Simulation summary

NiCo2S4 (I41/amd), Fe substituting for Ni, 1 in 4 | r²SCAN+rVV10 | DOS within ~0.4 eV of EF 0.567 states/eV per atom
T′-La2CuO4 | r²SCAN+D3(BJ)-ATM (remark: doubtful: the average over energy may be far from the value at the Fermi level itself, and can even change the other way) | DOS within ~0.4 eV of EF 0.143 states/eV per atom
HfRhNiSn (F-43m), neutral Rh-on-Hf antisite, 32-atom cell | r2SCAN meta-GGA | DOS within ~0.4 eV of EF 0.661 states/eV per atom
orthorhombic Ta2NbGaN (Cmc21, #36) | GGA-PBEsol | DOS within ~0.4 eV of EF 0.436 states/eV per atom | Hill shear modulus 105.8 GPa | modulus of elasticity (Hill average) 276.1 GPa | highest Gamma-point phonon wavenumber of the calculated cell 621.6 1/cm | formation energy referenced to the Cmcm phases of Ta3GaN and Nb3GaN -4.932 meV/atom | isotropic Poisson ratio (VRH) 0.304
trigonal Ti19MnGe14 (P312, #149) | DFT-LDA | DOS within ~0.4 eV of EF 0.759 states/eV per atom | degree of spin polarisation around EF 2.42 % | maximum atom-resolved spin moment 1.637 μB
monoclinic Hf3NbTi2C6 (C2/m, #12), neutral titanium vacancy, 24-atom cell | HSE06 hybrid DFT | DOS within ~0.4 eV of EF 0.250 states/eV per atom
Co5Al4Ge (P4/mmm), Au substituting for Co (site 2 of 3), 1 in 20 | N12 | DOS within ~0.4 eV of EF 0.548 states/eV per atom | degree of spin polarisation around EF 7.45 % | net magnetic moment of the simulation cell (spin only) 6.507 μB | maximum atom-resolved spin moment 0.606 μB
tetragonal Ca2Ru4B2Sn3Si (I4mm, #107) | DFT-LDA | DOS within ~0.4 eV of EF 0.339 states/eV per atom | formation energy referenced to the P4/mmm phases of CaRu2BSi2 and CaRu2BSn2 4.916 meV/atom